the gas-phase dissociation SbHMe → SbMe + H | CCSD(T)//ωB97X-D3(BJ) (remark: not checked against measurements) | BDE at 0 K: 2.58 eV